Computed values

GaAs, (As_Ga + Ga_As) complex, charge +1, spin 1/2, about Cs symmetry, nucleus: As with 4 Ga at 2.44 to 2.48 Å, 3.98 Å from the atom with the most spin, mean of 2 alike
functional: DD-PBE0 on HSE06 geometries
remark: probably depends on the cell's size; sensitive to the k-mesh; the isotropic part lacks core polarization
isotropic hyperfine coupling to arsenic-75: 35.7 MHz
⁷⁵As dipolar hyperfine coupling A_dip (A∥ = A_iso + 2A_dip): 25.4 MHz